| Crystal | Functional | Remark | Ta-H distance in the transition state (breaking bond) [Å] | Magnitude of the transition state's imaginary frequency (rigid slab) [cm-1] | Net Bader charge on the adsorbate in the transition state [e] | Zero-point correction to the forward barrier [eV] |
|---|---|---|---|---|---|---|
| cleavage of hydrogen from surface-bound TaHI₄, with TaI₄ and H both staying adsorbed, on Al₃Ta(110) terminated by aluminum | rev-vdW-DF2 | - | 2.56 | 192 | -2.61 | -0.08 |
| reaction TaHCp2* → TaCp2* + H* on Si-terminated TaSi2(10-12) | rev-vdW-DF2 | the barrier may be too low, as DFT didn't follow the whole path; the barrier may be far too high, as the path may not begin at the reactant's lowest pose | 2.82 | 438 | -1.24 | -0.13 |